Simulation summary

| Compound | Case | Method | Remark | log₁₀ of the forward reaction rate (s⁻¹) including zero-point energy at 125 °C | log₁₀ of the forward reaction rate (s⁻¹) including zero-point energy at 400 °C | log10(k_rev/s⁻¹) with zero-point energy correction at 125 °C | log10(k_rev/s⁻¹) with zero-point energy correction at 400 °C |
|---|---|---|---|---|---|---|---|
| Si dangling bond with three O back bonds near the interface of SiO₂ on 4H-SiC{0001} polar faces | 4.6 Å into the amorphous SiO2 from interface 1, the Si face, (0001), of 4H-SiC against SiO2, total charge 0, reaction: Si• + H2O → Si-OH + H | HISS + transition-state theory with a kT/h prefactor | one path at one site in one model; a higher saddle may be missing; not checked against measurements | 1.9 | 6.6 | -9.2 | 0.0 |
| a Si dangling bond (backed by two O and one Si) near the interface of SiO2 on Si(110) | 1.4 Å into the amorphous SiO2 from interface 1, total charge 0, reaction: Si• + HCl → Si-Cl + H | HSE06 + transition-state theory with a kT/h prefactor | one path at one site in one model; not checked against measurements | 5.9 | 9.0 | 3.7 | 7.7 |
| Si dangling-bond defect with one Si-Ge and two Si-Si back bonds near the interface between nitrided SiO₂ and (110)-oriented Si₀.₇₅Ge₀.₂₅ epitaxially strained to Si | 0.6 Å into the Si0.75Ge0.25 from interface 1, total charge 0, reaction: Si• + H2 → Si-H + H | r²SCAN + transition-state theory with a kT/h prefactor | one path at one site in one model; the released atom ends up bonded, not free; the same calculation in HSE06 missed its lab check | 2.6 | 7.0 | 6.3 | 9.2 |
| vacant O site near the boundary between non-crystalline SiO₂ and non-crystalline InGaZnO₄ (model 2) | 1.8 Å into the amorphous SiO2 from interface 1, total charge 0, reaction: Si-Si + HCl → Si-Cl + H-Si | HSE06 + transition-state theory with a kT/h prefactor | one path at one site in one model; may include a change elsewhere in the stack; not checked against measurements | 8.5 | 10.5 | -31.6 | -13.2 |